1. Ta3VO10 in Pm, monoclinic, oxygen-site nitrogen (N_{O}) (site 6 of 10), N doping level: 10%: r2SCAN net spin magnetic moment per cell 1 μB